Computed values

crystal	space group	theory	mean atomic volume [A^3/atom]
B4NpTc	#55	DFT-r2SCAN	10.4
BI4Tl	#121	DFT-r2SCAN	40.6